Computed values

When a polar o-phase (Pca21) ZrO2 (001) film with 6 layers of metal ions and vacuum on both sides (polar axis c, each side gains 2 H2O for every 27 Å² cell, face names follow the film's polarization when cut) is calculated with r2SCAN+rVV10 (remark: not checked against measurements; the film left that phase as it relaxed, and what it became depends on the search), the mean d(M–O_3c) at the P⁻ surface is 2.09 angstrom, the average Bader charge of O bonded to 3 cations at the negative polar face is -1.30 e, the mean bond distance to the cations for 2-coordinate OH on the negatively polarised face is 2.21 angstrom and the mean net charge from Bader analysis of OH with 2 cation neighbours on the polarisation's negative face is -0.70 e. We ran r2SCAN+rVV10 on a polar o-phase (Pca21) HfO2 (111) film with 4 layers of metal ions and vacuum on both sides (polar axis: c, cell area: 45 Å², adsorbed H2O: 4 per face, H⁺ moved from positive to negative face: 1) (remark: not checked against measurements) and found that its mean d(M–O_3c) at the P⁻ surface is 2.12 angstrom, its average Bader charge of O bonded to 3 cations at the negative polar face is -1.32 e, its mean d(M–O_4c) at the P⁻ surface is 2.16 angstrom, its average Bader charge of O bonded to 4 cations at the negative polar face is -1.33 e, its mean bond distance of OH with 1 neighboring cation at the surface with negative polarization charge is 2.17 angstrom and its average Bader charge of OH coordinated to 1 cation on the negatively polarized surface is -0.69 e. When a free-standing (011) film of 8 cation layers cut from polar orthorhombic (Pca21) Hf0.5Zr0.5O2 (polar axis c, Hf and Zr in alternate planes, at -1.5% biaxial strain, bare, faces named by its polarization as cut) is calculated with r2SCAN+rVV10 (remark: not checked against measurements; the film left that phase as it relaxed, and what it became depends on the search), the mean bond length of oxygen with 3 cation neighbours on the positively polarised face is 2.13 angstrom and the mean Bader charge q_B of μ_3-O at the surface on the positive side of the polarization is -1.31 e. When a free-standing (010) film of 10 cation layers cut from β (C2/m) Ga2O3 (indexed on a 12.2 × 3.0 × 5.8 Å cell, with 4 H2O taken up on each face per 69 Å² cell) is calculated with r2SCAN+rVV10 (remark: not checked against measurements), the mean cation–O bond length for 3-coordinate O at the surface is 1.90 angstrom, the ⟨q_Bader⟩ of surface O_3c is -1.29 e, the mean OH–cation bond distance for surface OH with 1 cation neighbour is 1.84 angstrom, the average net charge from Bader analysis of surface OH coordinated to 1 metal center is -0.65 e, the average M–OH bond length for surface OH coordinated to 2 cations is 1.92 angstrom and the mean Bader charge q_B of surface OH species shared by 2 metal centres is -0.65 e.